Computed values

crystal, symmetry, case, functional, remark, result
rhombohedral lanthanum ferrite, R-3c, "(10-14) face, O termination above LaFeO", r2SCAN+U, -, moment within spheres of topmost atoms (Fe) 3.77 μB
tin(II) oxide carbodiimide, Pccn, H_i, DFT-HSE06, -, transition level above valence band (+1/-1) 1.18 eV; transition level below conduction band (+1/-1) 0.82 eV
Ag2HgGeS4, I-42m, Cr_Ge, r2SCAN with HSE06 band edges, -, emission width at 300 K (electron capture at charge +1) 0.25 eV
Ti3MoC4, R-3m, "(01-18) surface, ending in Ti3MoC4 over Ti3MoC4", DFT-r2SCAN, -, work function 4.01 eV
thallium pyrovanadate, P-3m1, "(10-10) face, 2 Tl termination above O, from the bulk band edges", DFT-HSE06, -, electron affinity 2.62 eV
Cu2O, Pn-3m, Cd on Cu's site, DFT-HSE06, -, transition level above valence band (+1/0) 1.27 eV; transition level below conduction band (+1/0) 0.76 eV; transition level above valence band (0/-1) 1.84 eV; transition level below conduction band (0/-1) 0.19 eV
RuAs, Pnma, "(001) surface, ending in As over Ru", DFT-r2SCAN, -, surface energy 1.54 J/m²
cubic Y2O3, Ia-3, Ca on Y's site next to a vacancy of Y, PBE0, Ca_Y–v_Y(+2) can rearrange into a lower defect; the host may rearrange around Ca_Y–v_Y(+2); the host may rearrange around v_Y(+2); a lower state of v_Y(+2) may be missing, binding energy (positive if they attract) (Ca_Y(0) + v_Y(+2) → Ca_Y–v_Y(+2)) 0.46 eV